{"compound": "AlGa₃Sb₄", "space_group": "Amm2, No. 38", "method": "SOGGA11", "atomic volume [Å3/atom]": 29.1}
{"compound": "RhIr₃Co₂Ta₂", "space_group": "Fmmm, No. 69", "method": "HSE06", "atomic volume [Å3/atom]": 13.7}
{"compound": "Ge₄Si", "space_group": "R3m, No. 160", "method": "GFN1-xTB (tight binding)", "atomic volume [Å3/atom]": 23.9}
{"compound": "LuTi2Mn3", "space_group": "P4/mmm", "method": "PBEsol", "ΔE_f [eV atom⁻¹]": -0.06}
{"compound": "LiTlBr2", "space_group": "Cmcm", "method": "PBEsol", "lowest Γ-point phonon frequency excluding acoustic modes (imaginary reported as negative) [1/cm]": -29.16, "average electronic part of the relative permittivity": 4.249, "orientationally averaged refractive index in the long-wavelength limit": 2.061}
{"compound": "B2NP", "space_group": "P-4m2", "system": "-2% biaxial strain in the (001) plane", "method": "WC", "energy relative to the unstrained structure [meV per atom]": 11.22, "⟨σ_∥⟩ (tension positive) [GPa]": -10.74}
{"compound": "Co₃ScB₂", "space_group": "P6/mmm, No. 191", "system": "uniaxial strain ∥ [11-20]: +1%", "method": "HSE06", "remark": "without LO-TO splitting", "highest Γ-point phonon frequency [1/cm]": 655}
{"compound": "SnGe6C", "space_group": "R3m", "method": "PET-OMAD-S (machine-learned potential)", "atomic volume [Å3/atom]": 20.9}
{"compound": "titanium (Ti)", "space_group": "Ibam, No. 72", "observed": "Ti (P63/mmc): band gap 0 eV (a metal, no gap)", "method": "r²SCAN", "calculated energy gap [eV]": 0.00}
{"compound": "Ge₂SnS₃Se₃", "space_group": "P3m1, No. 156", "method": "optB88-vdW", "remark": "doubtful: it includes the strain energy of another functional's geometry", "ΔE_f [eV atom⁻¹]": -0.22}
{"compound": "Zr2CrFe3", "space_group": "R-3m", "method": "HSE06", "remark": "not the ground state; doubtful", "atomic volume [Å3/atom]": 16.7}
{"compound": "AlGa₂BP₄", "space_group": "P3m1, No. 156", "method": "PET-OMat-S (machine-learned potential)", "lowest Γ-point phonon frequency excluding acoustic modes (imaginary reported as negative) [1/cm]": 68.39}
{"compound": "NbW2Mo9", "space_group": "Immm", "system": "+0.75% biaxial strain in the (010) plane", "method": "r2SCAN+SOC", "atomic volume [Å3/atom]": 16.0}
{"compound": "Ba3OTe2", "space_group": "P-3m1", "method": "PBEsol", "ΔE_f [eV atom⁻¹]": -1.90}
{"compound": "Hf₃Ru₄Si", "space_group": "Im-3m, No. 229", "method": "PBEsol", "average DOS within approximately ±0.4 eV of the Fermi level [states/eV per atom]": 0.173, "polycrystalline shear modulus in the Voigt-Reuss-Hill approximation [GPa]": 114.2, "isotropic Young's modulus in the Voigt–Reuss–Hill (VRH) scheme [GPa]": 293.7, "maximum zone-centre phonon frequency ω_max of the modelled cell [1/cm]": 236.0, "mixing enthalpy with respect to Pm-3m RuSi and Pm-3m RuHf [meV per atom]": -3.708, "isotropic Poisson ratio (VRH)": 0.286}
{"compound": "magnesium germanium arsenide (MgGeAs₂)", "space_group": "Pna2₁, No. 33", "method": "rev-vdW-DF2", "electron effective mass m* [m_0]": 0.08}
{"compound": "Pb₂VI₆", "space_group": "C2/m, No. 12", "method": "r2SCAN+rVV10", "length of lattice vector a [angstrom]": 16.27, "unit-cell parameter b [angstrom]": 4.335, "c-axis lattice parameter [angstrom]": 10.40, "mass density [g/cm^3]": 5.716, "⟨d_NN⟩ [angstrom]": 3.030, "β (conventional cell) [deg]": 103.6}
{"compound": "NbS", "space_group": "P-6m2", "system": "+2% biaxial strain in the (10-10) plane", "method": "r²SCAN", "average DOS within approximately ±0.2 eV of the Fermi level [states/eV per atom]": 0.630, "average v_F [10⁵ m/s]": 5.652, "energy relative to the unstrained structure [meV per atom]": 13.62, "⟨σ_∥⟩ (tension positive) [GPa]": 6.870}
{"compound": "InAl₄As₄Bi", "space_group": "R3m, No. 160", "method": "PET-MAD-S 1.6+D3(BJ) (machine-learned potential)", "bulk modulus B_0 [GPa]": 61}
{"compound": "PtGeTe", "space_group": "Pmn2₁, No. 31", "method": "PET-MAD-S 1.6 (machine-learned potential)", "bulk modulus B_0 [GPa]": 107}
{"compound": "AlInSc₂N₄", "space_group": "R3m, No. 160", "system": "(0001) plane strained biaxially by +1.5%", "method": "DD-r2SCANH", "calculated energy gap [eV]": 2.09}
{"compound": "CuZrGe", "space_group": "P6₃/mmc, No. 194", "method": "HISS", "remark": "without LO-TO splitting", "highest Γ-point phonon frequency [1/cm]": 272}
{"compound": "CrSe2", "space_group": "R-3m", "method": "rVV10", "atomic volume [Å3/atom]": 21.4}
{"compound": "ReCaF₆", "space_group": "R-3, No. 148", "method": "r²SCAN", "ΔE_f [eV atom⁻¹]": -3.06}